DFT results

Formula	System	Method	Remark	Result
Pca2₁ HfO2 with Y on 6.25% and Nb on 6.25% of the cation sites	zero external stress, one Hf28Y2Nb2O64 SQS supercell, one domain, index 1 for the long axis and 3 for the polar axis, pointing along P relative to fluorite	r2SCAN+rVV10	not checked against measurements	piezoelectric tensor element e33 -1.45 C/m2; piezoelectric tensor element e31 -1.72 C/m2; piezoelectric tensor element e32 -1.52 C/m2; piezoelectric tensor element e15 -0.24 C/m2; piezoelectric tensor element e24 0.69 C/m2
Be-substituted wurtzite ZnO (41.7% cation-site substitution)	stress-free, Zn28Be20O48 SQS supercell, one configuration, monodomain	DFT-HSE06	not checked against measurements	piezoelectric tensor element e33 0.57 C/m2; piezoelectric tensor element e31 -0.45 C/m2; piezoelectric tensor element e15 -0.21 C/m2; clamped-film piezoelectric coefficient e31,f -0.69 C/m2
polar orthorhombic (Pca21) HfO2 with Mg on 3.12% of the cation sites and compensating vacancies on 1.56% of the O sites	(001) film, +2% biaxial strain, Hf31MgO63 SQS cell, single domain, axis 1 = long axis, axis 3 ∥ P (fluorite reference)	r2SCAN+rVV10	not checked against measurements	piezoelectric tensor element e33 -1.91 C/m2; piezoelectric tensor element e31 -2.79 C/m2; piezoelectric tensor element e32 -1.76 C/m2; piezoelectric tensor element e15 -0.54 C/m2; piezoelectric tensor element e24 0.41 C/m2
wurtzite AlN co-doped with Mg (16.7% of cation sites) and Ta (8.33% of cation sites)	(0001) film, -1% biaxial strain, one Al36Mg8Ta4N48 SQS, single-domain	DFT-PBEsol	not checked against measurements	piezoelectric tensor element e33 1.64 C/m2; piezoelectric tensor element e31 -0.65 C/m2; piezoelectric tensor element e15 -0.37 C/m2; clamped-film piezoelectric coefficient e31,f -1.29 C/m2
wurtzite AlN:Ge with 12.5% cation-site substitution and 4.17% of cation sites vacant for charge compensation	stress-free, Al40Ge6N48 SQS supercell, one configuration, monodomain	r2SCAN+rVV10	not checked against measurements	piezoelectric tensor element e33 1.46 C/m2; piezoelectric tensor element e31 -0.55 C/m2; piezoelectric tensor element e15 -0.32 C/m2; clamped-film piezoelectric coefficient e31,f -0.95 C/m2
In-substituted wurtzite GaN (33.3% cation-site substitution)	(0001) film, +3% biaxial strain, one Ga32In16N48 SQS, single-domain	DFT-r2SCAN	not checked against measurements	piezoelectric tensor element e33 1.35 C/m2; piezoelectric tensor element e31 -0.20 C/m2; piezoelectric tensor element e15 -0.17 C/m2; clamped-film piezoelectric coefficient e31,f -0.64 C/m2
polar orthorhombic (Pca21) Hf0.5Zr0.5O2 with Ge on 3.12% of the cation sites and uncompensated vacancies on 1.56% of the O sites	stress-free, one quasi-random Zr16Hf15GeO63 cell, single domain, axis 1 the long one and 3 along the polarization as counted from fluorite	DFT-PBEsol	not checked against measurements	piezoelectric tensor element e33 -1.52 C/m2; piezoelectric tensor element e31 -1.53 C/m2; piezoelectric tensor element e32 -1.63 C/m2; piezoelectric tensor element e15 -0.41 C/m2; piezoelectric tensor element e24 0.70 C/m2
B-substituted wurtzite GaN (4.17% cation-site substitution)	stress-free, Ga46B2N48 SQS supercell, one configuration, monodomain	DFT-PBEsol	not checked against measurements	piezoelectric tensor element e33 0.71 C/m2; piezoelectric tensor element e31 -0.41 C/m2; piezoelectric tensor element e15 -0.27 C/m2; clamped-film piezoelectric coefficient e31,f -0.59 C/m2
polar orthorhombic Hf0.5Zr0.5O2 (space group 29) with a cation-site Ge fraction of 6.25%	(001) film, +2% biaxial strain, Hf15Zr15Ge2O64 SQS cell, single domain, axis 1 = long axis, axis 3 ∥ P (fluorite reference)	DFT (LDA)	not checked against measurements	piezoelectric tensor element e33 -2.24 C/m2; piezoelectric tensor element e31 -2.74 C/m2; piezoelectric tensor element e32 -1.84 C/m2; piezoelectric tensor element e15 -0.56 C/m2; piezoelectric tensor element e24 0.72 C/m2
polar orthorhombic (Pca21) Hf0.5Zr0.5O2 with Dy on 12.5% of the cation sites and compensating vacancies on 3.12% of the O sites	zero external stress, one Hf14Zr14Dy4O62 SQS supercell, one domain, index 1 for the long axis and 3 for the polar axis, pointing along P relative to fluorite	DFT-r2SCAN	not checked against measurements; functionals disagree widely	piezoelectric tensor element e33 -0.59 C/m2
polar orthorhombic (Pca21) HfO2 with La on 6.25% of the cation sites and compensating vacancies on 1.56% of the O sites	(111) film, +2% biaxial strain, Hf30La2O63 SQS cell, single domain, axis 1 = long axis, axis 3 ∥ P (fluorite reference)	r2SCAN+rVV10	not checked against measurements	piezoelectric tensor element e33 -1.56 C/m2; piezoelectric tensor element e31 -2.95 C/m2; piezoelectric tensor element e32 -2.03 C/m2; piezoelectric tensor element e15 -0.50 C/m2; piezoelectric tensor element e24 0.58 C/m2
polar orthorhombic Hf0.5Zr0.5O2 (space group 29) with a cation-site Ti fraction of 3.12%	zero external stress, one Zr16Hf15TiO64 SQS supercell, one domain, index 1 for the long axis and 3 for the polar axis, pointing along P relative to fluorite	DFT-PBEsol	not checked against measurements	piezoelectric tensor element e33 -1.55 C/m2; piezoelectric tensor element e31 -1.89 C/m2; piezoelectric tensor element e32 -1.77 C/m2; piezoelectric tensor element e15 -0.34 C/m2; piezoelectric tensor element e24 0.74 C/m2